## rhombohedral CsInI₃ [No. 148]
DFT-PBEsol results
a-axis length: 8.522 Å
c: 20.77 Å
theoretical density: 4.793 g cm⁻³
mean NN distance: 3.209 Å
shortest Cs–neighbor distance in the first coordination shell: 4.042 Å
longest Cs bond length in the first coordination shell: 4.480 Å

## monoclinic K₂Ge₂H₄ICl [No. 6]
hybrid DFT (HSE06) results
calculated energy band gap: 3.1 eV

## triclinic C₅H₄N₂O₃S₂ [No. 2]
r2SCAN+D3(BJ) results
calculated energy band gap: 2.3 eV

## rhombohedral FeIn₂SnO₆ [No. 148], ferromagnetic configuration
DFT-PBEsol results
net magnetization: 0.4 Bohr magnetons per atom

## orthorhombic Ti₂TaMoGe₂ [No. 26]
DFT-PBEsol results
N(E) within ~0.4 eV of E_F: 0.398 states/eV per atom

## Ti2Zn3Rh3 [R-3m]
RPA@r2SCAN results
formation energy from the elements: -0.4 eV per atom

## YNbSe4 [C2/c], +1.5% biaxial strain in the (100) plane
hybrid DFT (HSE06) results
calculated energy band gap: 0.5 eV

## tetragonal CaMnO₂ [No. 123], ↑↑↓↓ spin order
DFT-PBEsol results
mean NN distance: 2.048 Å

## tetragonal HfTaMn₂ [No. 141]
DFT-PBEsol results
theoretical density: 13.51 g cm⁻³
mean NN distance: 2.621 Å
a-axis length: 6.136 Å
c: 12.26 Å

## Pb3ZnSSe3 [Cm]
hybrid DFT (HSE06) results
atomic volume: 29 Å3/atom

## Sc2AgGa2 [P4/mbm]
DFT-PBEsol results
atomic volume: 18 Å3/atom

## rhombohedral bismuth antimonide [No. 160]
vdW-DF-C09 results
atomic volume: 33 Å3/atom